When the gas-phase reaction TeHCl → TeCl + H is calculated with ωB97M-V//PBE0-D3(BJ) (remark: spin-orbit coupling is treated only roughly), the bond dissociation enthalpy at 298 K is 250.9 kJ/mol, the Gibbs energy of reaction at 298 K and 1 bar is 223 kJ/mol, the Gibbs energy of reaction at 500 K and 1 bar is 203 kJ/mol and the Gibbs energy of reaction at 700 K and 1 bar is 182 kJ/mol.
When the gas-phase reaction In(OAc) → In + OAc is calculated with r2SCAN-D4//PBE0-D3(BJ) (remark: not checked against measurements; spin-orbit coupling is treated only roughly), the bond dissociation enthalpy at 298 K is 397.4 kJ/mol.